First-principles data

ordered Hf0.2Zr0.8N (C2/m), oxygen dopant on a nitrogen site (site 2 of 3), 1 in 15 by GGA-PBEsol → density of electronic states g(E) within roughly 0.4 eV on either side of the Fermi level 0.318 states/eV per atom